Computed values

Compound; Space group; System; Theory; Remark; Result
surface reaction HCHO_ads → CH2_ads + O_ads on Mo(110) with 3.6 × 10¹⁴ cm⁻² of preadsorbed PF3; -; 1.12 nm² surface supercell; optB88-vdW//rev-vdW-DF2; the same calculation in rev-vdW-DF2 missed its lab check on clean surfaces' barriers; "activation barrier from the adsorbed reactant 0.43 eV; reverse activation barrier from the separately adsorbed products 1.99 eV; energy of the transition state less that on the clean surface, both relative to the gas -0.05 eV"
structurally amorphous V3Si; -; melt-quenched, ferromagnetic initial moments; r2SCAN on PBEsol geometries; "this functional tends to overestimate metals' moments; a learned potential made the glass"; "density of states at the Fermi level 0.79 states/(eV atom); energy above the Pm-3n crystal 0.253 eV/atom"
C-type Y2O3; -; (Ge(Y) + V(O)) complex, charge 0, spin 1/2, on the Y site with 6 O at a mean 2.28 Å, about C1 symmetry, nucleus: O with 1 Ge at 1.92 Å and 3 Y at 2.31 to 2.44 Å, 1.92 Å from the atom with the most spin; HSE06 hybrid DFT; this charge is never the stable one; "principal ¹⁷O hyperfine value (smallest in size) -5.58 MHz; principal ¹⁷O hyperfine value (middle in size) -8.94 MHz; principal ¹⁷O hyperfine value (largest in size) -30.2 MHz; core-polarization part of the isotropic ¹⁷O hyperfine coupling 4.48 MHz"
MgSiO3 in non-crystalline form; -; reaction Si-O + H2 → Si-H + H-O of one molecule with one Si-O bond, one representative site: d(Si–O) = 1.63 Å, attacked Si neighbors 4 O, leaving O neighbors 1 Si + 2 Mg, ∠Si–O–X = 117°, 125° from this bond; r2SCAN+rVV10; a learned potential made the glass; zero-point correction to the energy of the molecule beside the bond before it reacts (relative to the free gas and the empty glass) 0.19 eV
gas-phase proton-transfer reaction W(OH)Cl5 + H2O → W(OH)2Cl4 + HCl; -; -; r2SCAN-D4//ωB97X-D3(BJ); the same calculation in ωB97M-V missed its lab check on activation energies; activation enthalpy at 298 K (from separated reactants, singlet path) 54.2 kJ/mol
Os; P63/mmc; La(Os) defect; PBEsol on r2SCAN geometries; "not checked against measurements; may not be converged with the cell's size"; solution energy (against bulk La) 4.55 eV
an extra La atom in densified amorphous SiO2; -; charge +1, Fermi level at mid-gap, mean over cells' lowest sites; r2SCAN+rVV10 on r2SCAN geometries; "not checked against measurements; the glass is a bond-switching model"; "solution energy (against bulk La) -2.10 eV; solution energy (against a free La atom) -6.31 eV"
hydroxylated (001) surface of monoclinic HfO2 with 7.6 bridging OH groups per nm²; -; "surface Hf atom (bonded to 6 O, and to N of the adsorbate; 0.9 Å below the adsorbate-free surface's top heavy atom) beside the adsorbed product of the step O-H* + O-Hf(NMe2)3* → (O)2Hf(NMe2)2* + HNMe2 (earlier: Hf(NMe2)4 binds at O-H and loses NMe2 as HNMe2), adsorbed at a surface density of 0.95 × 10¹⁴ per cm²"; r2SCAN+rVV10; the product may have lower forms; "shortest bond length Hf-O 2.00 Å; longest bond length Hf-O 2.36 Å; bond length Hf-N (to the adsorbate) 2.35 Å"